Computed values

We ran GGA-PBEsol on a neutral vacancy on the Mg sublattice (V_Mg) in MgZnO₂ (space group P3m1) (36-atom cell) and found that its total spin moment per cell is 1.961 μB and its largest single-site spin moment (m_max) is 0.240 μB. When 3C-GaP (110) (7.7 Å film) is calculated with HSE06@PBE, the computed Eg (direct) is 2.518 eV. In experiments on bulk GaP (zincblende, F-43m), the smallest direct gap is 2.78 eV (300 K).